First-principles data

Within r2SCAN with HSE06 band edges, Ni on Zn's site in Cu2ZnSiTeS3 (Cm) (remark: further charges may be stable) is found to have an unpaired-spin count for q = 0 of 2 and an unpaired-spin count for q = -1 of 1.
A nitrogen substitutional on oxygen (NO) in B3HoLi6O9 (P21/c) (at (0.35, 0.69, 0.16) on a 4e lattice site) was studied in HSE06 hybrid DFT (remark: 4f levels left out), where its E(0/+1) - E_VBM equals 0.75 eV, its E_CBM - E(0/+1) equals 5.84 eV, its E(-1/0) - E_VBM equals 2.39 eV and its E_CBM - E(-1/0) equals 4.20 eV.
Within r2SCAN+rVV10, the (010) surface of K2PdSe2 (Immm) (ending in Se over K2Pd) is found to have a filled surface-state position with respect to the VB maximum of 0.80 eV and an azimuthally averaged tensile surface stress of -0.3 N/m.
A hydrogen–yttrium defect pair (H_i–Y_Ge) in quartz-type germanium oxide was studied in HSE06 hybrid DFT (remark: the host may rearrange around Y_Ge–H_i(+2); Y_Ge can rearrange into a lower defect; the host may rearrange around Y_Ge(+2); a lower state of Y_Ge(+2) may be missing), where its pairing energy for Fermi level at the host's own trapped hole's level (positive = bound) equals 0.18 eV.